First-principles data

r2SCAN meta-GGA run on magnesium titanium nitride MgTi₃N₄ (Pm-3m) finished: current spin polarization P (majority minus minority) = 0.00 %, lowest plasma frequency ωp along any direction = 5.61 eV, maximum plasma frequency over all directions = 5.61 eV, ρλ = 11.0 10⁻¹⁶ Ω m², ρλ along the best axis = 11.0 10⁻¹⁶ Ω m², resistivity times electron mean free path along the axis where the product is largest = 11.0 10⁻¹⁶ Ω m²
r2SCAN meta-GGA run on silver magnesium fluoride AgMg₂F₅ (Cmcm) finished: crystal density = 3.81 g/cc, ΔE vs. competing phases = 114 meV per atom, cohesive energy per atom = 4.39 eV per atom
DFT (PBEsol) run on marcasite-type NiSe₂ (Pnnm) finished: crystal density = 6.95 g/cc, ΔE vs. competing phases = 33 meV per atom, Fermi-level density of states = 0.57 per eV per atom; vs expt.: density = 6.72 g/cm³ (kullerudite, calculated from X-ray cell)
r2SCAN meta-GGA run on Sc-Mo compound ScMo₂ (Fd-3m) finished: ΔEf = 0.02 eV per atom
HSEsol run on GeTe₃ (P2₁/c) finished: theoretical energy band gap = 0.67 eV
Boltzmann transport with scattering in proportion to the density of states (r2SCAN's bands fitted to HSE06's, with spin-orbit coupling) run on copper magnesium tin telluride Cu₂MgSnTe₄ (I-42m), temperature: 300, bands: hse06, doping: 19 finished: S (ne = 10¹⁹ cm⁻³, T = 300 K, τ⁻¹ ∝ DOS) = -107 μV K⁻¹, thermoelectric power for 10¹⁹ holes/cm³ at 300 K in the DOS scattering model = 208 μV K⁻¹
HSE06 hybrid DFT run on Ge₂TeS₂ (Cc) finished: theoretical Eg^dir = 2.24 eV
r2SCAN meta-GGA run on calcium lead germanide Ca₂PbGe₂ (P4/mbm) finished: magnetization M = 0.00 μB per atom
r2SCAN meta-GGA run on titanium indium nitride Ti₂In₂N (P6₃/mmc) finished: B0 = 114 GPa
r2SCAN meta-GGA run on barium platinum oxide Ba₄Pt₃O₉ (P1) finished: magnetization M = 0.00 μB per atom
DFT (PBEsol) run on barium lanthanum oxide BaLaO (P4/nmm) finished: largest atom-resolved magnetic moment = 0.22 Bohr magnetons, magnetization = 0.00 T, absolute value of the spin polarization at EF = 0.00 %, magnetic energy difference ΔE = E_other − EFM (lowest-energy other order) = -6 meV per magnetic atom
r2SCAN meta-GGA run on Fe-In compound FeIn₃ (P4₂/mnm), (112) slab finished: surface energy σ = 0.77 J/m^2
Boltzmann equation in the hybrid HSE06 run on calcium aluminum nitride Ca₃AlN₃ (P2₁/c) finished: off-diagonal fraction κOD/κL at 300 K from phonon Boltzmann transport at the HSE06 level = 22.43 %, ratio of largest to smallest principal lattice thermal conductivity at 300 K from the phonon Boltzmann equation at the HSE06 level = 1.11, LTC in the most thermally resistive direction at 300 K from the phonon Boltzmann equation at the HSE06 level = 3.08 W/m-K, mean relative phonon linewidth at 300 K (BTE, HSE06) = 2.52 %, orientation-averaged phonon thermal conductivity at 300 K calculated with the HSE06 hybrid functional = 3.22 W/m-K
r2SCAN meta-GGA run on Al₂CTe (I-42d) finished: ion-clamped dielectric constant (r²SCAN) = 8.36
r2SCAN meta-GGA run on titanium zinc oxide Ti₃Zn₂O (P4₁32) (remark: the magnetic order is undecided) finished: magnetization M = 0.27 μB per atom
r2SCAN meta-GGA run on ferroelectric orthorhombic HfO₂, (100) slab finished: surface energy σ = 1.70 J/m^2